First-principles data

Calculations on the magnesium mercury zinc sulfide Mg2Hg2Zn3S7 (space group No. 8) with HSE yield a calculated smallest direct gap of 2.420 eV.
With PET-OMat-S (machine-learned potential), we obtain for Zr3NbCN3 (space group No. 38) a lowest optical phonon at the zone centre (negative if imaginary) of 109.2 cm⁻¹.
Calculations on the lithium scandium niobium oxide LiSc2NbO6 (space group No. 14) with DSH yield a calculated band gap of 6.23 eV.
With r²SCAN, we obtain for intermetallic Mg2Y3In (space group No. 164) an elastic constant C33 of 121.0 GPa, an elastic constant C44 of 28.00 GPa, a Poisson's ratio (Hill average) of 0.241, a longitudinal speed of sound in a polycrystal of 4.630 km/s, a transverse speed of sound in a polycrystal of 2.706 km/s and an elastic Debye temperature of 297.8 K.
With PET-OMat-S (machine-learned potential), we obtain for Cu2CdSiS4 (space group No. 39) a shear modulus (Hill average) of 22.85 GPa, a Young's modulus (Hill average) of 60.68 GPa, a highest zone-centre vibration of the computed cell of 505.9 cm⁻¹, an energy relative to the I-42m order of 122.1 meV/atom, a Poisson's ratio (Hill average) of 0.328 and a longitudinal speed of sound in a polycrystal of 4.662 km/s.
Calculations on Y2Pt4PbGa (space group P-3m1) with r²SCAN yield a density of states within about 0.4 eV of the Fermi level of 0.452 states/eV per atom.
With LDA, we obtain for the tin yttrium sulfide SnY4S7 (space group No. 164) (at 1.5 GPa) a volume of 23.0 Å³/atom.
With GGA-PBEsol, we obtain for Ca6SnSiO2 (space group No. 123) (P4/mmm order with 33% unlike pairs) a volume of 21.1 Å³/atom.